When tetragonal ScZrSi2Bi2 (P4mm) is calculated with PBEsol, the bulk modulus is 87 GPa.
When TiOsIrIn (F-43m) is calculated with r2SCAN, the bulk modulus is 238 GPa.
When monoclinic Cu3Sc2AlO6 (C2/m) is calculated with PBEsol, the bulk modulus is 157 GPa.
When monoclinic Al5N2PSbAs (Cm) is calculated with r2SCAN (remark: doubtful: it relaxed to a cell whose proportions differ from the given one's by over 8%), the bulk modulus is 76 GPa.
We ran PET-OMAD-S (machine-learned potential) on rhombohedral HfSeH2 (R3m) and found that its bulk modulus is 124 GPa.
We ran MACE-MPA-0 (machine-learned potential) on TiAl2Si (I-4m2) and found that its bulk modulus is 118 GPa.
When rhombohedral KFeF6 (R-3m) is calculated with B3LYP, the bulk modulus is 15 GPa.
When monoclinic SrCaAl4O8 (Pm) is calculated with PBEsol, the bulk modulus is 156 GPa.